Calculated properties

Task: estimate the TASK result for AlAs3B2(100) (space group I-4m2) (t_film = 3.5 Å).
Answer: computed band gap 1.22 eV

Task: estimate the HSE03 result for a (10-10) thin film of As2In2Mg (thickness: approx. 10 Å, indexing: ordered cell, substitution: Tl for outermost In).
Answer: computed band gap 0.00 eV